Calculated properties

Calculations on AsS₂ (No. 20) with G0W0@r²SCAN (with r²SCAN's spin-orbit coupling added) yield a computed lowest direct G₀W₀ quasiparticle gap including SOC of 3.06 eV and a computed Eg,dir − Eg (G0W0+SOC) of 0.05 eV.
With G0W0@r²SCAN (with r²SCAN's spin-orbit coupling added), we obtain for YSiTe₃ (No. 2) a computed lowest direct G₀W₀ quasiparticle gap including SOC of 2.72 eV and a computed Eg,dir − Eg (G0W0+SOC) of 0.32 eV.
With G0W0@r²SCAN (with r²SCAN's spin-orbit coupling added), we obtain for HfGe4O10 (Pbcn) a computed lowest direct G₀W₀ quasiparticle gap including SOC of 5.65 eV and a computed Eg,dir − Eg (G0W0+SOC) of 0.00 eV.
With G0W0@r²SCAN (with r²SCAN's spin-orbit coupling added), we obtain for GeAs₂O₇ (No. 2) a computed lowest direct G₀W₀ quasiparticle gap including SOC of 5.95 eV and a computed Eg,dir − Eg (G0W0+SOC) of 0.00 eV.